Within HSE06+D3(BJ), trigonal LuGeTe3 (P-31m) is found to have an average volume per atom of 30.5 Å^3/atom.

Within LDA, GaAlSeS (P3m1) is found to have an average volume per atom of 22.5 Å^3/atom.

Within rMS-RPBEl, orthorhombic In4BSb5 (Imm2) (remark: doubtful: it includes the strain energy of another functional's geometry) is found to have an enthalpy of formation of 0.09 eV/atom.

cubic In4Bi3Sb (P-43m) was studied in r²SCAN (remark: metallic, and in good metals electrons carry most of the heat; the lattice part leaves out scattering by electrons, so may be too high), where its orientation-averaged phonon thermal conductivity at 300 K equals 5.280 W/(m K) and its κ_l,avg (300 K, no isotope scattering) equals 5.283 W/(m K).

Within GGA-PBEsol, tetragonal Ba2IrO4 (I4/mmm) is found to have a mean density of states in a window of roughly ±0.2 eV centred on E_F of 0.512 states/eV per atom.

Within rev-vdW-DF2, GeSe2 (R-3m) (on the lattice of HfSe2) (remark: without LO-TO splitting) is found to have an ω_max(Γ) of 248 1/cm.

Within HSE06+D3(BJ), orthorhombic P2S3 (Pmn21) is found to have a calculated minimum vertical band gap of 3.287 eV.

Within HSE, tetragonal CdSiN2 (I-42d) is found to have a calculated minimum vertical band gap of 3.670 eV.